According to r²SCAN, the beryllium-vacancy pair (Be_Ga–Vac_Ga) in zincblende GaAs (total magnetic moment 0 μB for q = 0 and 1 μB for q = -1, metastable configuration at q = -1) (remark: the same atoms are lower as another defect; the spin is unsure; may be a broken-symmetry spin state; such energies were too low in their lab check) has a vertical transition energy for radiative electron capture, initial charge state 0 of 0.61 eV and an E_abs for hole photoemission to the valence band from q = 0 (vertical) of 0.34 eV.
At the HSE06 on r²SCAN geometries level, a Zn atom (bonded to 3 O; to 4 O without the defect; 2.38 Å from the defect) at an O vacancy (charge +2; the missing O was bonded to 1 Ga and 2 Zn; nearest metals Ga at 2.3 Å, Zn at 2.4 Å, Zn at 2.9 Å, Ga at 2.9 Å and Ga at 3.1 Å) in amorphous gallium-zinc oxide (1:1 Ga:Zn) (remark: such values missed their lab check; a learned potential made the glass) shows an electric quadrupole interaction constant C_Q(⁶⁷Zn) of 55.9 MHz.